Computed values

| crystal | theory | Eb [meV/Å^2] | interlayer spacing [angstrom] | dipole-induced potential step at the interface [eV] |
|---|---|---|---|---|
| CH on WSi2N4 | r²SCAN+rVV10 | 16.9 | 2.70 | 0.0686 |
| 1L-BiTeBr/1L-MgAl2S4 | r²SCAN+rVV10 | 10.5 | 3.39 | 0.0311 |
| 1L-MoSSe/1L-antimonene | r²SCAN+rVV10 | 13.9 | 3.70 | 0.00212 |
| 1L-MoTeSe/1L-WSSe | r²SCAN+rVV10 | 17.6 | 3.53 | 0.0627 |